First-principles data

r²SCAN predicts that a (1 0 0) slab of monoclinic Mo1 W5 in C2/m, monoclinic (14.2-Å-thick slab) has a surface energy γ of 4.34 J/m².
r²SCAN predicts that the (110) surface of Fe3RhCo2 in P4/mmm (4.0 Å film) has a theoretical E_gap of 0.00 eV.